Computed values

Task: estimate the HSE06 on r2SCAN+rVV10 geometries result for polar orthorhombic (Pca21) ZrO2 with Ca on 6.25% of the cation sites and compensating vacancies on 3.12% of the O sites ((001) film at +2% biaxial strain, one quasi-random Zr30Ca2O62 cell, uniform polarization reversal with oxygen crossing the cation planes, through Pbcm) (remark: the polar phase is strongly distorted).
Answer: calculated band gap (at the transition state) 4.56 eV

Task: estimate the r2SCAN+rVV10 result for antipolar orthorhombic (Pbca) ZrO2 with Nd on 6.25% of the cation sites and compensating vacancies on 1.56% of the O sites (clamped to the polar phase's (001) plane at 0% biaxial strain, in its own lowest orientation, one quasi-random Zr30Nd2O63 cell) (remark: not checked against measurements; 4f levels left out).
Answer: calculated band gap (counting any defect levels) 3.88 eV

Task: estimate the HSE06 on r2SCAN+rVV10 geometries result for O-deficient orthorhombic Pca2_1 ZrO2 with uncompensated vacancies on 1.56% of the O sites ((001) film, in-plane strain +2% (biaxial), Zr32O63 cell, uniform P → −P with polar and spacer layers swapped).
Answer: calculated band gap (at the transition state) 2.08 eV

Task: estimate the DFT (r2SCAN) result for non-polar orthorhombic HfO2 (space group Pbcn) co-doped with 9.38 cat.% Ga and 9.38 cat.% V (σ = 0, single SQS configuration, Hf26Ga3V3O64) (remark: not checked against measurements).
Answer: calculated band gap (counting any defect levels) 2.35 eV

Q: What does DFT (r2SCAN) give for Sc-doped polar orthorhombic HfO2 (Pca2₁) with Sc on 6.25% of cation sites and charge-compensating vacancies on 1.56% of O sites (film constrained in plane to the (001) net of the polar phase, biaxially strained by -1%, own lowest-energy orientation, alloy modeled by one Hf30Sc2O63 SQS) (remark: not checked against measurements)?
A: The calculated band gap (counting any defect levels) is 3.98 eV.

Q: What does DFT (PBEsol) give for h-BN-like bulk ZnO (layers kept flat) with 8.33% of the cations replaced by Na and 4.17% of the O atoms removed for charge compensation (σ = 0, single SQS configuration, Zn44Na4O46) (remark: the same calculation in HSE06 missed its lab check)?
A: The calculated band gap (counting any defect levels) is 0.61 eV.

Task: estimate the DFT (r2SCAN) result for rock salt GaN with Ca on 4.17% of the cation sites and Sn on 4.17% of the cation sites (stress-free, one quasi-random Ga44Ca2Sn2N48 cell) (remark: the same calculation in HSE06 missed its lab check).
Answer: calculated band gap (counting any defect levels) 0.90 eV

Q: What does DFT (r2SCAN) give for (La, Nb):HfO2, antipolar orthorhombic Pbca, La/(all cations) = 6.25%, Nb/(all cations) = 6.25% (film constrained in plane to the (001) net of the polar phase, biaxially strained by 0%, own lowest-energy orientation, alloy modeled by one Hf28La2Nb2O64 SQS) (remark: not checked against measurements)?
A: The calculated band gap (counting any defect levels) is 3.43 eV.

Task: estimate the HSE06 on r2SCAN+rVV10 geometries result for Sr-doped polar orthorhombic Hf0.5Zr0.5O2 (Pca2₁) with Sr on 6.25% of cation sites and charge-compensating vacancies on 3.12% of O sites ((111) film, -2% biaxial strain, Hf15Zr15Sr2O62 SQS cell, homogeneous polarization switching with polar and spacer layers interchanged).
Answer: calculated band gap (at the transition state) 5.18 eV

Task: estimate the DFT (LDA) result for tetragonal (P42/nmc) Hf0.5Zr0.5O2 with N on 3.12% of the anion sites and compensating vacancies on 1.56% of the O sites (clamped to the polar phase's (001) plane at -2% biaxial strain, in its own lowest orientation, one quasi-random Hf16Zr16O61N2 cell) (remark: not checked against measurements).
Answer: calculated band gap (counting any defect levels) 3.48 eV

Task: estimate the r2SCAN+rVV10 result for a bilayer of GaSe-type GaInS2 (S-In-Ga-S from the bottom) on ZrS2 in AbC AbbA stacking (sites lettered from the bottom, anions in capitals, strained to a common lattice) (remark: not checked against measurements).
Answer: calculated band gap 1.41 eV

Q: What does r2SCAN+rVV10 give for layered hexagonal (held flat) GaN with Zn on 25% of the cation sites and Mo on 8.33% of the cation sites (stress-free, one quasi-random Ga32Zn12Mo4N48 cell) (remark: the same calculation in HSE06 missed its lab check; a structure wasn't relaxed in its final electronic state)?
A: The calculated band gap (counting any defect levels) is 0.20 eV.

Task: estimate the HSE06 on r2SCAN+rVV10 geometries result for polar o-ZrO2 co-doped on the cation sublattice with Y (6.25%) and W (3.12%) (σ = 0, Zr29Y2WO64 SQS (one configuration), homogeneous P reversal through Pbcm, O anions traversing the metal planes).
Answer: calculated band gap (at the transition state) 3.96 eV

Q: What does HSE06 on r2SCAN+rVV10 geometries give for polar orthorhombic (Pca21) HfO2 with Sr on 6.25% of the cation sites and Ta on 12.5% of the cation sites (stress-free, one quasi-random Hf26Ta4Sr2O64 cell, uniform polarization reversal with oxygen crossing the cation planes, through Pbcm)?
A: The calculated band gap (at the transition state) is 4.89 eV.

Q: What does HSE06 on r2SCAN+rVV10 geometries give for a TiO2/SnO2 superlattice (anatase structure, (100) orientation) (2 and 2 cation planes in turn, stress-free, space group Pmna) (remark: not checked against measurements)?
A: The calculated band gap is 4.67 eV.

Q: What does DFT (PBEsol) give for layered hexagonal (held flat) Al0.67Sc0.33N with Si on 2.08% of the cation sites and C on 2.08% of the anion sites (stress-free, one quasi-random Al31Sc16SiCN47 cell) (remark: the same calculation in HSE06 missed its lab check)?
A: The calculated band gap (counting any defect levels) is 1.31 eV.

Q: What does DFT (LDA) give for a periodic (110) heterostructure of alternating SrTiO3 and SrHfO3 perovskite layers (alternating 2 and 2 cation planes, zero stress, space group Pc) (remark: not checked against measurements)?
A: The calculated band gap is 2.74 eV.

Q: What does HSE06 on r2SCAN+rVV10 geometries give for α-PbO2-type TiO2 with 4 V for Ti and 1 Ti vacancy in 12 formula units (most stable configuration found, fully relaxed cell, P1 symmetry) (remark: not checked against measurements; the α-PbO2-type cell's phonons weren't tested)?
A: The calculated band gap is 3.43 eV.

Q: What does HSE06 on r2SCAN+rVV10 geometries give for Gd-doped polar orthorhombic HfO2 (Pca2₁) with Gd on 6.25% of cation sites and charge-compensating vacancies on 1.56% of O sites (film constrained in plane to the (001) net of the polar phase, biaxially strained by +3%, own lowest-energy orientation, alloy modeled by one Hf30Gd2O63 SQS) (remark: not checked against measurements; 4f levels left out)?
A: The calculated band gap (counting any defect levels) is 5.04 eV.

Q: What does HSE06 on r2SCAN+rVV10 geometries give for o-Hf0.5Zr0.5O2 (Pca2_1) anion-doped with Se on 3.12% of the anion sublattice (stress-free, single Hf16Zr16O62Se2 special quasirandom structure, lowest-barrier path found without constraints for polarization reversal in 32 formula units)?
A: The calculated band gap (at the transition state) is 3.35 eV.

Task: estimate the HSE06 on r2SCAN+rVV10 geometries result for Mg-doped polar orthorhombic Hf0.5Zr0.5O2 (Pca2₁) with Mg on 6.25% of cation sites and charge-compensating vacancies on 3.12% of O sites (film constrained in plane to the (111) net of the polar phase, biaxially strained by -2%, own lowest-energy orientation, alloy modeled by one Hf15Zr15Mg2O62 SQS) (remark: not checked against measurements).
Answer: calculated band gap (counting any defect levels) 5.41 eV

Q: What does r2SCAN+rVV10 give for polar orthorhombic (Pca21) HfO2 with Sr on 6.25% of the cation sites and Nb on 12.5% of the cation sites (stress-free, one quasi-random Hf26Nb4Sr2O64 cell) (remark: not checked against measurements)?
A: The calculated band gap (counting any defect levels) is 3.40 eV.

Task: estimate the DFT (LDA) result for Li/Ta co-substituted GaN in the layered hexagonal phase, kept flat, with cation-site fractions of 12.5% and 12.5%, respectively (σ = 0, single SQS configuration, Ga36Li6Ta6N48) (remark: the same calculation in HSE06 missed its lab check).
Answer: calculated band gap (counting any defect levels) 0.57 eV

Task: estimate the DFT (r2SCAN) result for antipolar Pbca HfO2:Y (Y on 12.5% of cation sites, compensating O vacancies on 3.12% of O sites), adjacent cation planes normal to b of the polar phase filled with dopant in turn (fully relaxed Hf28Y4O62 supercell) (remark: not checked against measurements).
Answer: calculated band gap (counting any defect levels) 4.53 eV

Task: estimate the DFT (LDA) result for Ga/Cl co-substituted rutile TiO2 (1 Ti-site Ga and 1 O-site Cl per 16 f.u.) (stress-free Cm structure, most stable atomic arrangement found) (remark: not checked against measurements; the rutile cell can't hold a distortion that may lower it).
Answer: calculated band gap 1.91 eV

Q: What does DD-PBE0 on r2SCAN+rVV10 geometries give for Na-substituted perovskite KTaO3 (1 Na on K sites per 8 formula units) (stress-free, space group Pm-3m) (remark: not checked against measurements)?
A: The calculated band gap is 3.79 eV.

Q: What does HSE06 on r2SCAN+rVV10 geometries give for ZnS with 33.3% cation-site Mg doping in the layered-hexagonal (h-BN-type) phase, layers held planar (σ = 0, single SQS configuration, Zn32Mg16S48) (remark: this method missed its lab check)?
A: The calculated band gap (counting any defect levels) is 2.76 eV.

Q: What does HSE06 on r2SCAN+rVV10 geometries give for NaTaO3 perovskite ((110) film at +2% biaxial strain, space group Pna21) (remark: not checked against measurements)?
A: The calculated band gap is 4.14 eV.

Task: estimate the r2SCAN+rVV10 result for wurtzite Zn0.67Mg0.33O with 4.17% of the anions replaced by Se (σ = 0, single SQS configuration, Zn32Mg16O46Se2) (remark: the same calculation in HSE06 missed its lab check).
Answer: calculated band gap (counting any defect levels) 1.80 eV

Q: What does DFT (LDA) give for polar orthorhombic (Pca21) HfO2 with La on 6.25% of the cation sites and Ta on 6.25% of the cation sites (clamped to the polar phase's (001) plane at -2% biaxial strain, in its own lowest orientation, one quasi-random Hf28La2Ta2O64 cell) (remark: not checked against measurements)?
A: The calculated band gap (counting any defect levels) is 3.62 eV.

Q: What does HSE06 on r2SCAN+rVV10 geometries give for monoclinic (P21/c) HfO2 with Si on 6.25% of the cation sites and Ce on 6.25% of the cation sites (stress-free, one quasi-random Hf28Si2Ce2O64 cell) (remark: not checked against measurements)?
A: The calculated band gap (counting any defect levels) is 4.01 eV.

Task: estimate the DFT (LDA) result for ZrO2:Mg,Ta (6.25 and 12.5 cat%, respectively) in the monoclinic P21/c phase (σ = 0, single SQS configuration, Zr26Ta4Mg2O64) (remark: not checked against measurements).
Answer: calculated band gap (counting any defect levels) 3.41 eV